Calculated properties

r2SCAN+rVV10 run on monoclinic (P21/c) ZrO2 with S on 6.25% of the anion sites, unstrained Zr32O60S4 supercell finished: angle between the a and c axes of the monoclinic cell (β) = 98.5 °, unit-cell volume per cation site = 35.65 Å³